According to HSE06 hybrid DFT, antisite Cd on the Ag sublattice in AgCdCuSe4Sn (space group I-4) has a (0/1+) charge transition level above the VBM of 0.61 eV and a (0/1+) charge transition level below the CBM of 0.00 eV.

According to r2SCAN meta-GGA, the complex formed by a Ti dopant on a Hf site and a B dopant on a Si site in zircon-type hafnium silicate has a (1−/0) charge transition level above the VBM of 0.42 eV, a (2−/1−) charge transition level above the VBM of 3.89 eV and a (3−/2−) charge transition level above the VBM of 5.69 eV.

At the HSE06 hybrid DFT level, Cd on Ga's site next to Li on Ga's site in wurtzite GaN (space group P63mc) (remark: the host may rearrange around Cd_Ga–Li_Ga(+1); the host may rearrange around Cd_Ga–Li_Ga(0)) shows a (0/1+) charge transition level above the VBM of 0.12 eV and a (0/1+) charge transition level below the CBM of 3.08 eV.

At the HSE06 hybrid DFT level, La on Hf's site next to Ta on Hf's site in HfO2 (space group Pca21) (remark: some electrons of La_Hf–Ta_Hf(-4) may be the host's own; La_Hf–Ta_Hf(-4) may not be converged) shows a (4−/3−) charge transition level above the VBM of 5.48 eV and a (4−/3−) charge transition level below the CBM of 0.60 eV.

At the HSE06 hybrid DFT level, Ba on Sb's site in Ba2GeSb4S10 (space group P42/mbc) (site 8h at 0.04 0.84 0) shows a (1−/1+) charge transition level above the VBM of 0.40 eV and a (1−/1+) charge transition level below the CBM of 1.46 eV.

According to r²SCAN with HSE06 band edges, a vacant Pt site in Na2PtSe2 (space group Cmc21) (remark: further charges may be stable) has a (2−/1−) charge transition level above the VBM of 0.83 eV and a (2−/1−) charge transition level below the CBM of 1.00 eV.

According to DD-RSH-CAM, a vacant Nd site in Bi2INdO4 (space group P4/mmm) (remark: further charges may be stable; 4f levels left out) has a (2+/3+) charge transition level above the VBM of 0.07 eV, a (2+/3+) charge transition level below the CBM of 2.38 eV, a (1+/2+) charge transition level above the VBM of 0.11 eV, a (1+/2+) charge transition level below the CBM of 2.34 eV, a (3−/1+) charge transition level above the VBM of 0.81 eV and a (3−/1+) charge transition level below the CBM of 1.64 eV.

According to HSE06 hybrid DFT, La on Ba's site in Ba2ZnMoO6 (space group Fm-3m) (remark: further charges may be stable) has a (0/1+) charge transition level above the VBM of 3.24 eV and a (0/1+) charge transition level below the CBM of 0.39 eV.

According to HSE06 hybrid DFT, interstitial H in Ca2Ge (space group Fm-3m) (remark: further charges may be stable) has a (1−/1+) charge transition level above the VBM of 0.90 eV and a (1−/1+) charge transition level below the CBM of 0.13 eV.

According to r²SCAN with HSE06 band edges, F on O's site in B6O (space group R-3m) has a (0/1+) charge transition level above the VBM of 2.40 eV, a (0/1+) charge transition level below the CBM of 0.41 eV, a (1−/0) charge transition level above the VBM of 2.73 eV and a (1−/0) charge transition level below the CBM of 0.08 eV.

According to r²SCAN with HSE06 band edges, an O dopant on an As site in RhAs2 (rhodium diarsenide) (space group P21/c) (crystallographic site 4e, x/a = 0.16, y/b = 0.13, z/c = 0.82) (remark: further charges may be stable) has a (1−/1+) charge transition level above the VBM of 0.27 eV and a (1−/1+) charge transition level below the CBM of 0.45 eV.

According to r²SCAN+rVV10 with HSE06 band edges, antisite Se on the Cd sublattice in Cd4SSe3 (space group Pmn21) (2a (0, 0.83, 0.48)) (remark: further charges may be stable) has a (1+/2+) charge transition level above the VBM of 0.20 eV, a (1+/2+) charge transition level below the CBM of 1.52 eV, a (0/1+) charge transition level above the VBM of 0.54 eV, a (0/1+) charge transition level below the CBM of 1.19 eV, a (2−/0) charge transition level above the VBM of 1.59 eV and a (2−/0) charge transition level below the CBM of 0.13 eV.

At the HSE06 hybrid DFT level, interstitial Al in La4Al2O9 (space group P21/c) shows a (1+/3+) charge transition level above the VBM of 4.09 eV and a (1+/3+) charge transition level below the CBM of 1.62 eV.

At the HSE06 hybrid DFT level, antisite Se on the Cd sublattice in Cd3Mg2Se5 (space group I-4m2) (2a (0, 0, 0)) (remark: further charges may be stable) shows a (1+/2+) charge transition level above the VBM of 0.28 eV, a (1+/2+) charge transition level below the CBM of 1.97 eV, a (0/1+) charge transition level above the VBM of 0.61 eV, a (0/1+) charge transition level below the CBM of 1.64 eV, a (2−/0) charge transition level above the VBM of 1.93 eV and a (2−/0) charge transition level below the CBM of 0.32 eV.

According to PBE0, the complex formed by a S dopant on a N site and a Ga dopant on an Al site in AlN (aluminum nitride) has a (0/1+) charge transition level above the VBM of 5.57 eV and a (1−/0) charge transition level above the VBM of 5.67 eV.

At the r²SCAN+rVV10 with HSE06 band edges level, Eu on Pt's site in 1T-PtS2 (space group P-3m1) shows a (1−/0) charge transition level above the VBM of 0.54 eV and a (1−/0) charge transition level below the CBM of 0.68 eV.